With LAK on r2SCAN geometries, we obtain for a Zn atom (bonded to 4 O; 2.61 Å from the defect) at interstitial H (charge -1; as H on metal; nearest metals Ga at 1.6 Å, Zn at 2.6 Å, Zn at 2.9 Å, Zn at 3.0 Å and Zn at 3.0 Å) in amorphous In-Ga-Zn-O (In:Ga:Zn = 1:1:4) (remark: such values missed their lab check; a learned potential made the glass; usually not the lowest form at this charge) a nuclear quadrupole coupling constant C_Q of ⁶⁷Zn of -23.8 MHz.